Q: What does DFT (r2SCAN) give for Sn3AlIr4La2 [P-4m2, #115]?
A: The Drude plasma energy ħΩ_p is 3.54 eV, the vF,rms is 3.87 ×10⁵ m/s, the ρ0λ product is 16.6 ×10⁻¹⁶ Ω m², the minimum plasma energy ħω_p is 2.64 eV, the largest principal plasma frequency is 3.91 eV and the product of resistivity and electron mean free path along the most favourable axis is 14.1 ×10⁻¹⁶ Ω m².

Task: estimate the r²SCAN+rVV10 result for Bi2InMg2 [P2_1/m, #11].
Answer: Drude plasma energy ħΩ_p 3.74 eV, vF,rms 7.33 ×10⁵ m/s, ρ0λ product 27.4 ×10⁻¹⁶ Ω m², minimum plasma energy ħω_p 3.28 eV, largest principal plasma frequency 4.23 eV and product of resistivity and electron mean free path along the most favourable axis 22.2 ×10⁻¹⁶ Ω m²